{"compound": "cubic scandia", "space_group": "Ia-3", "system": "N incorporated on the O sublattice complexed with a Sc-site vacancy, charge 0, C1 symmetry, local vibrational mode: the only one, mainly a stretch of O-N", "method": "HSE06 at r²SCAN's lattice", "remark": "its lab check passed, but had no case like this", "harmonic wavenumber [cm-1]": 1527}
{"compound": "NH2-terminated α-cristobalite SiO2(101) at 4.9 NH2 nm⁻²", "system": "etch step (*O)SiF3 + HCl(g) → *OH + SiClF3(g) (HCl breaking the last Si-O back bond; once the site has reacted with 2 HF), A_cell = 1.63 nm²", "method": "HSE06-D3(BJ)//r²SCAN+rVV10 with a CCSD(T) cluster correction", "remark": "not checked against measurements; a better way to the gas may need less; the surface is metastable, as it has a lower form", "desorption energy of the gaseous product [eV]": 0.44}